Within rev-vdW-DF2//r2SCAN+rVV10, the reaction Al* + 3 F* + N2H4(g) → Al vacancy + AlF3(N2H4)(g) at a top Al atom (originally bonded to 6 F) on 6-fold site of α-AlF3(01-12) (1.92 nm² surface cell) (remark: not checked against measurements) is found to have an overall reaction energy, normalised to the number of atoms removed of 3.09 eV. The reaction Ga* + 3 F* + DME(g) → Ga vacancy + GaF3(DME)(g) (DME = 1,2-dimethoxyethane) at a top Ga atom (originally bonded to 5 F) on GaF3(01-12) at its fivefold site (2.01 nm² cell) was studied in HSE06-D3(BJ)//r2SCAN+rVV10 (remark: not checked against measurements), where its overall reaction energy, normalised to the number of atoms removed equals 2.88 eV.